We ran r2SCAN on the (01-18) surface of Zr2TaWC4 in R-3m and found that its workfunction is 3.4 eV.
We ran r2SCAN on the (010) surface of PrRu2B2 in Fddd and found that its workfunction is 3.9 eV.
When the (001) surface plane of Pd$_{3}$Lu$_{4}$ in I4/mmm, tetragonal is calculated with r2SCAN, the workfunction is 3.5 eV.
We ran r2SCAN on the (112) surface plane of TiB$_{2}$ in I4$_{1}$/amd, tetragonal and found that its workfunction is 4.5 eV. In experiments on TiB2 (P6/mmm), the work function is 4.1 eV (298 K).
When the (0001) surface plane of La$_{3}$Ge$_{2}$ in R$\bar{3}$, rhombohedral is calculated with r2SCAN, the workfunction is 2.6 eV.
We ran r2SCAN on the (101) surface of Mo5Ge3 in I4/mcm and found that its workfunction is 4.4 eV.
We ran r²SCAN+rVV10 on the (20$\bar{1}$) surface plane of Bi$_{4}$Rh$_{3}$ in C2/m, monoclinic and found that its workfunction is 4.1 eV.
When the (100) surface plane of Ni$_{4}$GeSi in P2$_{1}$/m, monoclinic (nonmagnetic calculation) is calculated with r2SCAN, the workfunction is 4.8 eV.
We ran PBEsol on the (100) surface plane of SrBa$_{3}$Si$_{2}$ in P2$_{1}$/m, monoclinic and found that its workfunction is 1.7 eV.
We ran r2SCAN on the (10$\bar{1}$) surface plane of GaTi$_{2}$GeC in P2$_{1}$/m, monoclinic and found that its workfunction is 4.0 eV.
We ran r2SCAN on the (112) surface plane of Cu$_{3}$Se$_{2}$ in Imma, orthorhombic and found that its workfunction is 5.4 eV.
When the (211) surface plane of AlYCa in P6$_{3}$/mmc, hexagonal is calculated with r2SCAN, the workfunction is 3.2 eV.
When the (100) surface plane of MnMo$_{2}$Si$_{2}$ in P4/mbm, tetragonal is calculated with r2SCAN, the workfunction is 4.2 eV.
When the (11$\bar{2}$1) surface plane of Sn$_{2}$Ti in P6$_{2}$22, hexagonal is calculated with r2SCAN, the workfunction is 4.2 eV.
We ran r2SCAN on the (10$\bar{1}$1) surface plane of Al$_{6}$Be$_{2}$Os$_{3}$Y in P6/mmm, hexagonal and found that its workfunction is 3.5 eV.
When the (10$\bar{1}$0) surface plane of Al$_{3}$RuNi$_{2}$La$_{3}$ in P$\bar{6}$2m, hexagonal (nonmagnetic calculation) is calculated with r2SCAN, the workfunction is 2.6 eV.
When the (001) surface plane of Pd$_{2}$CsSb$_{2}$ in C2/m, monoclinic is calculated with r2SCAN, the workfunction is 1.2 eV.
We ran r2SCAN on the (10-11) surface of SrGe2 in P-3m1 and found that its workfunction is 3.4 eV.
We ran r2SCAN on the (111) surface plane of Co$_{2}$MnB in Pnma, orthorhombic and found that its workfunction is 4.2 eV.
When the (111) surface plane of NbZr$_{2}$Si$_{2}$ in P4/mbm, tetragonal is calculated with r2SCAN, the workfunction is 4.1 eV.
When the (10$\bar{1}$0) surface plane of MoTaTi$_{2}$C$_{4}$ in P6$_{3}$/mmc, hexagonal is calculated with r2SCAN, the workfunction is 3.8 eV.
When the (100) surface of PtHgCd2 in Fm-3m is calculated with r²SCAN+rVV10, the workfunction is 4.0 eV.
When the (210) surface plane of Fe$_{6}$MnSi in Pm$\bar{3}$, cubic is calculated with r2SCAN, the workfunction is 4.5 eV.
When the (103) surface of PtIr2O6 in P42/mnm is calculated with r2SCAN, the workfunction is 5.7 eV.
We ran r2SCAN on the (0001) surface of TiW4C5 in P63/mmc and found that its workfunction is 3.1 eV.
We ran r²SCAN+rVV10 on the (0001) surface plane of Cs$_{5}$C$_{16}$ in R$\bar{3}$m, rhombohedral and found that its workfunction is 2.1 eV.
We ran r2SCAN on the (211) surface plane of ZnCa$_{3}$O in Pm$\bar{3}$m, cubic and found that its workfunction is 2.8 eV.
We ran r2SCAN on the (110) surface of Y2AuAl in Fm-3m and found that its workfunction is 3.7 eV.
When the (101) surface plane of ZrAs$_{2}$ in Pnnm, orthorhombic is calculated with r2SCAN, the workfunction is 5.0 eV.
When the (111) surface plane of HfSb$_{2}$ in P4/nmm, tetragonal is calculated with r²SCAN+rVV10, the workfunction is 4.6 eV.
We ran r2SCAN on the (111) surface plane of In$_{4}$IrLa$_{12}$ in Im$\bar{3}$m, cubic and found that its workfunction is 3.1 eV.
We ran r2SCAN on the (116) surface of ZrIn2 in I41/amd and found that its workfunction is 4.2 eV.